DFT results

- monoclinic GeP: r²SCAN+rVV10 net magnetic moment μ 0.00 μB per atom
- Sc2(CN2)3 (P63/mcm): r²SCAN net magnetic moment μ 0.00 μB per atom